Calculated properties

Within LAK on r2SCAN geometries, a Ga atom (bonded to 4 O; 2.56 Å from the defect) at an O vacancy holding two H (charge 0; as two H on metals; the missing O was bonded to 2 In, 1 Ga and 1 Zn; nearest metals In at 2.1 Å, Zn at 2.2 Å, Ga at 2.3 Å, In at 2.6 Å and Zn at 3.0 Å) in InGaZnO4 with an amorphous structure (remark: such values missed their lab check; a learned potential made the glass) is found to have a C_Q(⁷¹Ga) of 18.6 MHz.